DFT results

6-atom rhenium cluster on the (0001) surface of cobalt (energetically best arrangement flat on the substrate) was studied in RPBE, where its r_min(Re-Re) within the cluster equals 2.36 angstrom, its shortest distance to a surface Co atom equals 2.40 angstrom, its sum of the Bader charges of the cluster atoms equals -0.04 e, its cluster net spin magnetic moment from Hirshfeld analysis equals 1.6 μ_B and its energy to detach the cluster from the support with its shape held frozen (positive if bound) equals 14.25 eV.
Within r2SCAN+rVV10, a 5-atom Re cluster on α-cristobalite SiO2(101) with 4.9 F per nm² (lowest heaped or upright form) (remark: the heaped form may be barely stable, or a saddle) is found to have a r_min(Re-Re) within the cluster of 2.24 angstrom, a shortest distance to a surface F atom of 2.36 angstrom, a sum of the Bader charges of the cluster atoms of 0.14 e, a cluster net spin magnetic moment from Hirshfeld analysis of 1.1 μ_B and an energy to detach the cluster from the support with its shape held frozen (positive if bound) of 1.15 eV.